First-principles data

precursor complex in the gas-phase ligand metathesis of Al(CH3)2Cl with Zn(C2H5)2 giving Al(C2H5)(CH3)Cl and Zn(C2H5)(CH3), singlet state by ωB97X-D3(BJ) → Al–C separation for the bond that undergoes scission in the reaction 1.97 Å, Al-C Mayer bond order (bond broken by the reaction) 1.08, Zn–C separation for the bond that undergoes scission in the reaction 2.14 Å, Zn-C Mayer bond order (bond broken by the reaction) 0.60, Al-C internuclear distance for the bond formed in going from reactants to products 2.14 Å, Mayer bond order of the new Al–C bond made by the reaction 0.47
a free-standing (100) film of 6 cation layers cut from monoclinic (P21/c) Hf0.5Zr0.5O2, Hf and Zr in alternate planes, with 1 × (O replaced by NH) on each face per 27 Å² cell by r2SCAN+rVV10 (remark: not checked against measurements) → mean bond length of N bound to 4 cations (inside the film) 2.11 Å, mean Bader charge of N bound to 4 cations (inside the film) -1.63 e
clean (110) surface of tungsten, tetrakis(dimethylamido)hafnium adsorbed on a full inhibitor layer of iodoethane (bound by EtI → C2H4* + I* + ½ H2; 2.7 per nm²), less one molecule per cell,, 1.48 nm² surface unit cell by transition-state theory on r2SCAN+rVV10 (remark: not checked against measurements; the reference layer relaxed to a lower form; with estimated vibrations) → Arrhenius desorption activation energy of the intact molecule at 250 °C 0.94 eV, log10(ν_des / s⁻¹) for desorption of the intact molecule at 250 °C 19.1, log10(k_des/s⁻¹) for molecular desorption at 150 °C 7.8, log10(k_des/s⁻¹) for molecular desorption at 250 °C 10.0, log10(k_des/s⁻¹) for molecular desorption at 350 °C 11.4
RhAl(110) slab with Al/Rh termination carrying adsorbed Al(CH3CH(CH2)CH3)(CH2CHCH2) by rev-vdW-DF2 → q_ads (Bader) 0.65 e, ΔWF on adsorption, 1.01 nm² per adsorbate -0.56 eV, top harmonic vibrational frequency of the adsorbed species 3077 cm^-1
BPSG with an atomic ratio B:P:Si = 3:2:14 (modeled as Si28B6P4O75), reaction Si-O + HF → Si-F + H-O of one molecule with one Si-O bond, for one representative 1.61 Å Si–O bond, attacked Si coordinated by 4 O, leaving O by 2 Si, Si–O–Si angle 137° by rev-vdW-DF2 on r2SCAN+rVV10 geometries (remark: barely checked against measurements; the glass is a bond-switching model; probably about 0.2 eV too low, to judge by coupled cluster on molecules; the highest of 2 saddles) → TS energy (relative to the isolated molecule and bare glass) 0.92 eV, reaction barrier measured from the molecule's most stable state beside the bond 1.08 eV
Al0.25Ga0.75N(0001) with co-adsorbed H on surrounding sites, reaction CH3* + H* → CH4(g) (recombinative desorption) at two neighbouring top atoms (Ga-CH3 and Ga-H), θ_H = 0.75 ML, cell area 1.04 nm² by transition-state theory on ωB97M-V//r2SCAN+rVV10 (remark: r2SCAN+rVV10 missed its lab check on barriers; one random arrangement of the alloy) → decadic logarithm of the kinetic constant for passing over the barrier, k in s⁻¹, at 700 °C -1.5, decadic logarithm of the kinetic constant for passing over the barrier, k in s⁻¹, at 900 °C 1.0, decadic logarithm of the kinetic constant for passing over the barrier, k in s⁻¹, at 1100 °C 2.7
fully oxygen-covered TiN(111), with the O adatoms extending the N sublattice and a third of them carrying H, Cl atom (bonded to Ti of the surface) of reacted ClF3 (split into Cl (on Ti), 2 × F (on Ti) and HF (with H from the slab, with no bond to the surface)), surface concentration Γ = 1.08 nm⁻² by r2SCAN on r2SCAN+rVV10 geometries (remark: an idealized termination; other products may be lower) → ground-state partial charge on Cl from Bader analysis -0.53 e, Bader atomic charge q(Cl) in the core-hole final state, hole charge counted 0.06 e, core-hole-induced increase in the adsorbate's Bader electron count (overestimates CT) 0.47
amorphous In-Zn oxide (In:Zn = 1:1), H atom (of a hydroxyl; nearest O at 1.010 and 1.59 Å; its O has Zn at 1.99 Å (which has 4 O), In at 2.19 Å (4 O), In at 2.35 Å (6 O)) at an O vacancy holding two H (charge +2; as one H on metal and a hydroxyl; the missing O was bonded to 2 In and 1 Zn; nearest metals Zn at 1.9 Å, In at 2.0 Å, In at 2.3 Å, In at 3.2 Å and In at 3.4 Å) by HSE06 on r2SCAN geometries (remark: such values missed their lab check, which had only other elements; a learned potential made the glass) → C_Q(²H) 0.166 MHz, quadrupolar asymmetry parameter η_Q 0.05
Si, Al_Si-O_i pair, charge 0, spin 1/2, about Cs symmetry, nucleus: O with 1 Si at 1.61 Å and 1 Al at 1.69 Å, part of the defect, 2.86 Å from the atom with the most spin by PBEsol on HSE06 geometries (remark: this charge is never the stable one; probably depends on the cell's size; sensitive to the k-mesh; rough, as it's sensitive to the k-mesh) → isotropic ¹⁷O hyperfine constant A_iso -7.79 MHz, anisotropic ¹⁷O hyperfine coupling constant b (A∥ = a + 2b) -1.52 MHz
Zn in place of one Si atom 2.1 Å below the Sc-terminated ScSi(010) surface, axes c < a < b by RPBE on rescaled rev-vdW-DF2 geometries (remark: the same calculation in rev-vdW-DF2 missed its lab check on pure metals; run without spin, though it may be magnetic) → substitutional energy of Zn at the Si site (μ_Zn and μ_Si from the pure solids) 0.86 eV
RuCl4/Ru(0001) by detailed balance with unit sticking on RPBE//rev-vdW-DF2 (remark: the same calculation in rev-vdW-DF2 missed its lab check on binding energies) → log10 k_des(200 °C) in s⁻¹ -22.6, log10 k_des(300 °C) in s⁻¹ -15.5, log10 k_des(400 °C) in s⁻¹ -10.6
gas-phase electron-impact dissociative ionization e + IrBr4 → IrBr3⁺ + Br + 2e by PBE0-D3(BJ)//ωB97X-D3(BJ) (remark: not checked against measurements; a ground state's spin is unsure) → thermodynamic threshold (T = 0 K) 10.93 eV
K6ZnBi5 (Pmmn), after r2SCAN structural relaxation, unit cell with a < c < b by r2SCAN with spin–orbit coupling + Boltzmann transport with a constant relaxation time (remark: the same calculation in r2SCAN missed its lab check on Hall coefficients for a constant mean free path; without dispersion, so weakly bound layers or chains may lie too far apart; its Fermi surface is small, so slight doping could change this greatly; the mean Hall coefficient's sign depends on the scattering that is assumed; so anisotropic that a polycrystal's value can lie far from the mean; numerically unsure, as it hardly conducts in one direction) → ordinary R_H (B ∥ a, B → 0, 295 K) 372 ×10⁻¹⁰ m³/C, ordinary low-field Hall coefficient R_H for B ∥ b at 295 K (negative for electrons) -7.87 ×10⁻¹⁰ m³/C, ordinary Hall coefficient R_0 in the low-field limit (T = 295 K, H ∥ c, negative for electrons) 25.0 ×10⁻¹⁰ m³/C, directional mean of the ordinary Hall coefficient for ω_cτ ≪ 1 at 295 K (R_H < 0 for electrons) 130 ×10⁻¹⁰ m³/C
Cl_ad on free-standing ML 2H-MoTe2 by HSE06 → most stable charge state for E_F at midgap -1 e, most positive stable charge state 1 e, minimum stable defect charge q_min -1 e
amorphous SiO2 with one OH group to six Si (modelled as Si36O75H6), reaction Si-OH + HF → Si-F + H2O of one molecule with one Si-OH bond, at one 1.6 Å bond picked for a low product, with the attacked Si bonded to 4 O, and the leaving O to 1 H and 1 Si at an angle of 118° to the bond by r2SCAN+rVV10 (remark: this method missed its lab check on reaction energies; the glass is a bond-switching model) → reaction energy ΔE (from the isolated molecule and bare glass, byproduct released as gas, negative if favorable) -0.38 eV
a vacancy of W in amorphous W36Si14N50, mean over sites by r2SCAN (remark: not checked against measurements; a learned potential made the glass; sites were chosen for an easy hop of the host's atom) → formation energy under W-rich conditions (μ_W set to bulk W) 0.94 eV
gaseous NH2F, name: fluoroamine by ωB97X-D3(BJ) → N–H interatomic distance (central atom to ligand) 1.020 Å, interatomic distance d(N-F) 1.415 Å, θ(F–N–H) 102 deg, θ_H-N-H 106 deg
Si0.5Ge0.5(100)-2×1 capped with one H per dimer atom, etch step (*Ge)2(*GeH)SiH + Cl2(g) → (*Ge)2SiHCl + *GeHCl (Cl2 breaking the Si-Ge dimer bond), 1.22 nm² cell, Si site starting with one 1.49 Å bond to H and 2.38, 2.39 and 2.44 Å bonds to Ge by r2SCAN+rVV10 (remark: one random arrangement of the alloy) → new Si–Cl bond length in the product 2.06 Å, new Ge–Cl bond length in the product 2.18 Å
CaCu2Si2 (I4/mmm) by RPBE (remark: not checked against measurements) → ρλ along the a axis at constant λ 14.6 ×10⁻¹⁶ Ω m², product of bulk resistivity and electron mean free path for current along c, with constant mean free path 9.96 ×10⁻¹⁶ Ω m², directionally averaged resistivity–mean free path product, constant-λ approximation 12.7 ×10⁻¹⁶ Ω m²
SiBr2Cl2 adsorbate on the silicon-terminated (111) face of TiSi2 in the C54 structure by optB88-vdW//rev-vdW-DF2 (remark: the same calculation in rev-vdW-DF2 missed its lab check on binding energies) → adsorption Gibbs free energy ΔG_ads(T, p) at T = 200 °C and p = 10 Pa, harmonic approximation 0.74 eV, adsorption Gibbs free energy ΔG_ads(T, p) at T = 300 °C and p = 10 Pa, harmonic approximation 1.00 eV, adsorption Gibbs free energy ΔG_ads(T, p) at T = 400 °C and p = 10 Pa, harmonic approximation 1.25 eV
(Zn, Zr)-codoped w-AlN with Zn on 8.33% and Zr on 8.33% of cation sites, (0001) monodomain film, in-plane biaxial strain +2%, a single quasi-random Al40Zn4Zr4N48 configuration by r2SCAN+rVV10 (remark: not checked against measurements) → piezoelectric constant e33 2.23 C/m², piezoelectric constant e31 -0.53 C/m², piezoelectric constant e15 -0.19 C/m², e31,f -1.46 C/m²
methylated a-SiO2 (SiOCH model) with 2.8 Si-CH3 and 1.4 OH per nm², reaction O-H* + Hf(MeCp)2Me2 → O-Hf(MeCp)Me2* + MeCpH (Hf(MeCp)2Me2 = dimethylbis(methylcyclopentadienyl)hafnium), 1.45 nm² surface unit cell by r2SCAN+rVV10 (remark: one patch of a glass that a learned potential made; the slab may have a lower form) → Hf–O bond length of the newly formed bond in the product 1.95 Å
free pair of neutral cobalt and thallium atoms, lowest state found, head-on (180° c.m. scattering), c.m. energies by scalar-relativistic LDA (remark: not checked against measurements) → minimum interatomic separation R_min in a collision at 300 eV 0.888 Å, minimum interatomic separation R_min in a collision at 1000 eV 0.660 Å, minimum interatomic separation R_min in a collision at 3000 eV 0.4832 Å
Ga-Zn-O in the amorphous phase (Ga:Zn at. ratio 2:1), O atom (bonded to 2 Ga and 2 Zn at 1.89 to 2.07 Å), non-defective cell, melt-quench realization 1 by LAK on r2SCAN geometries (remark: such values missed their lab check; a learned potential made the glass) → oxygen-17 quadrupolar coupling C_Q 3.16 MHz